DFT results

Task: estimate the GGA-PBEsol result for the band of the antisymmetric Si-C stretch of CH3 bonded to Si (mixed with the rock of CH3 bonded to Si; skeletal bend at Si bonded to two C and two O; one mode per cell) at the reacting site after the step O-H* + O-SiMe2(NMe2)* → (O)2SiMe2* + HNMe2 (earlier: SiMe2(NMe2)2 binds at O-H and loses NMe2 as HNMe2) on amorphous InGaZnO4 surface model (OH coverage = 6.9 nm⁻²) (slab model with a cell area of 1.2 nm²) (remark: not checked against measurements; one small patch, and a learned potential made the glass; the product may have lower forms).
Answer: per-cell infrared absorption intensity for light polarized normal to the surface 26 km/mol

Q: What does r2SCAN+rVV10 give for the band of the symmetric N-H stretch of hydrogen-bonded NH2 bonded to Si (one mode per cell) at the reacting site after the step N-H* + HfCl4 → N-HfCl3* + HCl on amorphous Si3N4 with surface NH2 (4.3 nm⁻²) and NH (4.3 nm⁻²) (slab model with a cell area of 1.2 nm²) (remark: not checked against measurements; one small patch, and a learned potential made the glass; the product may have lower forms)?
A: The per-cell infrared absorption intensity for light polarized normal to the surface is 36 km/mol.

Task: estimate the r2SCAN+rVV10 result for the band of the Hf-O stretch of O bonded to Hf and three La (mixed with the La-O stretch of O bonded to Hf and three La; Hf-O stretch of O bonded to Hf and two La; one mode per cell) at the reacting site after the step HfCl4 → HfCl3* + Cl* on bare hexagonal La2O3(0001) (1.2 nm² cell) (remark: not checked against measurements; other bonds also changed, which the equation doesn't show; the product may have lower forms).
Answer: per-cell infrared absorption intensity for light polarized normal to the surface 24 km/mol

Q: What does rev-vdW-DF2 give for the band of the C-H stretch of CH3 bonded to N (mixed with the antisymmetric C-H stretch of CH3 bonded to N; the higher in wavenumber of 2 such; 3 modes per cell) at the reacting site after the step Ti(NMe2)4 → Ti(NMe2)3* + NMe2* on adsorbate-free Ir(111) (slab model with a cell area of 1.0 nm²) (remark: not checked against measurements; the product may have lower forms)?
A: The per-cell infrared absorption intensity for light polarized normal to the surface is 29 km/mol.

Q: What does rev-vdW-DF2 give for the band of the Si-N stretch of NH bonded to Hf and Si (one mode per cell) at the reacting site after the step N-H* + Hf(NEtMe)4 → N-Hf(NEtMe)3* + HNEtMe on Si(100)-2×1 saturated with one NH2 and one H per dimer (NH2 groups aligned on one side of the row) (slab model with a cell area of 1.2 nm²) (remark: not checked against measurements; the product may have lower forms)?
A: The per-cell infrared absorption intensity for light polarized normal to the surface is 68 km/mol.

Q: What does GGA-PBEsol give for the band of the symmetric C-H stretch of CH3 bonded to C (3 modes per cell) at the reacting site after the step O-HfCl3* + tBuOH → O-HfCl2(OtBu)* + HCl (earlier: HfCl4 binds at O-H and loses Cl as HCl) on α-cristobalite SiO2(101) with 4.9 single silanols per nm² (1.6 nm² cell) (remark: not checked against measurements; the product may have lower forms)?
A: The per-cell infrared absorption intensity for light polarized normal to the surface is 2.8 km/mol.

Task: estimate the GGA-PBEsol result for the band of the Si-O stretch of OH bonded to Si (mixed with the rock of CH3 bonded to Si; 2 modes per cell) at the reacting site after the step O-H* + SiMe3(NMe2) → O-SiMe3* + HNMe2 on 4H-SiC(0001) surface with each topmost Si atom terminated by one OH group (slab model with a cell area of 1.0 nm²) (remark: not checked against measurements; an idealized termination; the product may have lower forms; rough, from few k-points).
Answer: integrated IR absorption intensity per cell, summed over both in-plane polarisations 190 km/mol

Task: estimate the rev-vdW-DF2 result for the band of the umbrella of CH3 bonded to N (mixed with the antisymmetric deformation of CH3 bonded to Si; 2 modes per cell) at the reacting site after the step SiMe3* → SiMe2* + Me* (earlier: SiMe3(NMe2) dissociates at its bond to NMe2) on adsorbate-free Ru(0001) (slab model with a cell area of 1.0 nm²) (remark: not checked against measurements; the product may have lower forms).
Answer: per-cell infrared absorption intensity for light polarized normal to the surface 1.6 km/mol

Q: What does GGA-PBEsol give for the band of the Mo-C stretch of C bonded to three Mo, O and Ru (one mode per cell) at the reacting site after the step Ru(dmbd)(CO)3 → Ru(dmbd)(CO)2* + CO* (dmbd = 2,3-dimethylbutadiene) on adsorbate-free Mo(110) (slab model with a cell area of 1.1 nm²) (remark: not checked against measurements; the product may have lower forms)?
A: The per-cell infrared absorption intensity for light polarized normal to the surface is 0.5 km/mol.

Q: What does r2SCAN+rVV10 give for the band of the antisymmetric Mo-O stretch of O bonded to Mo and W (mixed with the W-O stretch of O bonded to Mo and W; one mode per cell) at the reacting site after the step MoO2Cl2 → MoO2Cl* + Cl* on adsorbate-free (001) face of monoclinic-phase WO3 (slab model with a cell area of 1.1 nm²) (remark: not checked against measurements; the product may have lower forms; less sure, as it couples to atoms that were held)?
A: The per-cell infrared absorption intensity for light polarized normal to the surface is 100 km/mol.

Task: estimate the rev-vdW-DF2 result for the band of the C-H stretch of CH bonded to two C and Ru (4 modes per cell) at the reacting site after the step O-H* + Ru(EtCp)2 → O-Ru(EtCp)* + EtCpH on hydroxylated α-Al2O3(0001) with a bridging OH density of 15.3 nm⁻² (slab model with a cell area of 1.4 nm²) (remark: not checked against measurements; the product may have lower forms).
Answer: per-cell infrared absorption intensity for light polarized normal to the surface 3.5 km/mol

Q: What does GGA-PBEsol give for the band of the Mo-O stretch of O bonded to Hf and Mo (one mode per cell) at the reacting site after the step O-H* + O-MoO2Cl* → (O)2MoO2* + HCl (earlier: MoO2Cl2 binds at O-H and loses Cl as HCl) on (001) facet of monoclinic HfO2 hydroxylated to 7.6 bridging OH sites per nm² (slab model with a cell area of 1.1 nm²) (remark: not checked against measurements; the product may have lower forms; rough, from few k-points)?
A: The integrated IR absorption intensity per cell, summed over both in-plane polarisations is 330 km/mol.